Calculated properties

Within r2SCAN+rVV10, the band of the bend of OH bonded to two Al and Mo (the 2nd highest in wavenumber of 4 such; one mode per cell) at the reacting site after the step O-H* + MoOCl4 → O-MoOCl3* + HCl on hydroxylated α-Al₂O₃(0001) slab bearing 15.3 bridging OH per square nanometer of surface (1.4 nm² cell) (remark: not checked against measurements; the product may have lower forms) is found to have an out-of-plane IR intensity per cell of 53 km/mol.
Within r2SCAN meta-GGA, an In atom (bonded to 6 O; 2.75 Å from the defect) at interstitial H (charge +1; as a hydroxyl; nearest metals Zn at 2.4 Å, In at 2.7 Å, In at 2.9 Å, In at 2.9 Å and In at 2.9 Å) in amorphous In-Ga-Zn oxide (In:Ga:Zn = 5:1:3) (remark: such values missed their lab check, which had only other elements; a learned potential made the glass; includes a lasting rearrangement of the glass) is found to have a ¹¹⁵In NMR quadrupolar coupling parameter C_Q of 247 MHz and an EFG asymmetry parameter η of 0.31.
Within r2SCAN-D4//ωB97X-D3(BJ), gaseous Os(OH)2 (name: dihydroxoosmium) (remark: the singlet is spin-contaminated, so the true gap may differ much; a ground state's spin is unsure) is found to have a ΔE_elec(singlet − triplet) of 0.11 eV.
An O atom (bonded to 2 In and 1 Ga at 1.88 to 2.22 Å) in amorphous oxide with a metal composition of In:Ga:Zn = 3:1:1 (defect-free, quenched sample 4) was studied in HSE06 on r2SCAN geometries (remark: such values missed their lab check; a learned potential made the glass), where its C_Q(¹⁷O) equals 3.15 MHz.